Simulation summary

| crystal | case | theory | result |
|---|---|---|---|
| gas-phase abstraction from InF3 by GeH3 to form InF2 and GeH3F | - | ωB97X-D3(BJ) | r(In–F) of the reacting bond in the first reactant 1.92 Å; Mayer bond order (MBO) of the reactive In–F bond in the first reactant 0.91; In Hirshfeld charge (first reactant) 0.99 e |
| product-side complex on the gas-phase ligand-exchange pathway from IrF6 + In(CH3)3 to Ir(CH3)F5 + In(CH3)2F | quartet | ωB97X-D3(BJ) | r_In–F (bond formed during the reaction) 1.94 Å; Mayer bond order (MBO) of the In–F bond created during the reaction 0.85 |
| the transition state of the gas-phase ligand exchange WF6 + In(CH3)3 → W(CH3)F5 + In(CH3)2F | singlet path | ωB97X-V | length of the forming In–F bond 2.38 Å; Mayer bond order of the incipient In···F bond 0.11 |